Computed values

Fe8AuAl [P4/mmm] by r2SCAN meta-GGA → formation energy -0.06 eV per atom
PbHfS3 [Pnma, #62] by r2SCAN meta-GGA → formation energy -1.36 eV per atom
ZnGa2P4H4 [I-4, #82] by HSE06 hybrid DFT → formation energy -0.27 eV per atom
TlSc5S6 [P-3m1, #164] by r2SCAN meta-GGA → formation energy -1.94 eV per atom